HSE06 (relaxed in HSE06) run on O2 molecule at an interstitial site in amorphous InGaZnO with an In:Ga:Zn ratio of 10:1:1, at a site beside a void where it rests at charge 0 as a triplet O2 molecule, with O bonded to Zn at 2.49 Å, and O bonded to no metal (remark: a learned potential made the glass; not checked against measurements, and a related check on crystals missed; one site in one model; includes a lasting rearrangement of the glass) finished: effective correlation energy U = -0.68 eV
HSE06 on r2SCAN geometries run on amorphous In-Ga-Zn-O (In:Ga:Zn = 4:2:3), O atom (bonded to 2 In and 2 Zn; 3.15 Å from the defect) at interstitial H (charge -1; as H on metal; nearest metals Zn at 1.6 Å, In at 1.9 Å, In at 2.4 Å, In at 3.1 Å and In at 3.2 Å) (remark: such values missed their lab check; a learned potential made the glass; usually not the lowest form at this charge; includes a lasting rearrangement of the glass) finished: quadrupole coupling C_Q of ¹⁷O = 2.61 MHz
HSE06 run on rutile MgF2, copper at an interstitial site (Cu_i) finished: distance from the Cu atom to its nearest neighbour, F (charge +2) = 1.83 Å, distance from the Cu atom to its nearest neighbour, F (charge +1) = 1.91 Å, distance from the Cu atom to its nearest neighbour, F (charge -1) = 2.39 Å
r2SCAN ΔSCF on r2SCAN+rVV10 geometries run on hydroxylated (111)-oriented slab of bixbyite In2O3 with 3.4 bridged OH groups per nm², surface O atom (bonded to In, and to Hf of the adsorbate; accepting an H bond from O; 0.7 Å above the adsorbate-free surface's top heavy atom) beside the adsorbed product of the step O-H* + Hf(NEtMe)4 → O-Hf(NEtMe)3* + HNEtMe, coverage 0.56 per nm² (remark: its lab check passed, but had no case like this; the product may have lower forms; less sure, as electrons probably drifted into a level that the hole pulls down) finished: core-level O 1s binding energy (from the vacuum level of the adsorbate-free surface, calibrated to one measured line) = 533.59 eV, core-level O 1s binding-energy shift (relative to the substrate's own line) = -0.28 eV, final-state (screening) part of the O 1s shift (relative to the substrate's own line) = 0.27 eV
transition-state theory on optB88-vdW//r2SCAN+rVV10 run on bare W(110), reaction Hf(MeCp)2Me(OMe) → Hf(MeCp)2(OMe)* + Me* (Hf(MeCp)2Me(OMe) = methoxo(methyl)bis(methylcyclopentadienyl)hafnium), 1.13 nm² cell, gas at 10 Pa (remark: r2SCAN+rVV10 missed its lab check on sticking probabilities; a lower path may exist; crowded by its periodic images; the adsorbed molecule has a nearly broken bond; the saddle may be that of another motion) finished: log10 of the net rate per site in s⁻¹, ignoring competing reactions (150 °C) = 4.1, log10 of the net rate per site in s⁻¹, ignoring competing reactions (250 °C) = 4.1, log10 of the net rate per site in s⁻¹, ignoring competing reactions (350 °C) = 4.0, log10 of the net rate per site in s⁻¹, ignoring competing reactions (450 °C) = 4.0
LAK on r2SCAN geometries run on amorphous In-Ga-Zn oxide (In:Ga:Zn = 1:1:2), Ga atom (neighbours O at 1.88, 1.89, 1.91 and 2.00 Å; nearest metal Zn at 2.77 Å; 1.77 Å from the defect) with the most spin in its sphere at an O vacancy (charge +1; the missing O was bonded to 2 In and 1 Ga; nearest metals Ga at 1.8 Å, In at 2.2 Å, In at 2.2 Å, Ga at 3.3 Å and Ga at 3.5 Å) (remark: not checked against measurements; a learned potential made the glass; it may ionize in a larger cell; the isotropic part lacks core polarization; this form is never the stable one in HSE06) finished: isotropic ⁶⁹Ga hyperfine coupling = 760 MHz, principal ⁶⁹Ga hyperfine value (smallest in size) = 721 MHz, principal ⁶⁹Ga hyperfine value (middle in size) = 723 MHz, principal ⁶⁹Ga hyperfine value (largest in size) = 837 MHz
ωB97M-V/SMD//B3LYP-D4 with 12 explicit outer waters run on aqueous complexation of [Co(H2O)6]²⁺ by C3H10N2 yielding [Co(C3H10N2)(H2O)4]²⁺ + 2 H2O, ligand, in any protonation state: 1,3-diaminopropane (remark: this method missed its lab check; the method's mean absolute error on like measurements is 1.8 log units) finished: log10 of the binding constant at 25 °C = 9.1, standard Gibbs energy of reaction at 25 °C = -51.8 kJ/mol
LAK on r2SCAN geometries run on amorphous InGaZnO4 (cooled at 270 K/ps), Zn atom (bonded to 4 O at 1.92 to 2.09 Å), defect-free, quenched sample 1 (remark: such values missed their lab check; a learned potential made the glass) finished: quadrupole coupling C_Q of ⁶⁷Zn = -20.6 MHz